Calculated properties

r²SCAN+rVV10 run on AlAuSc in P-62c, #190 finished: elongation of the equilibrium shape = 1, flatness of the equilibrium shape = 1.083, mean surface energy of the equilibrium shape = 1.69 J/m², formation energy of a 5 nm particle = -0.571 eV per atom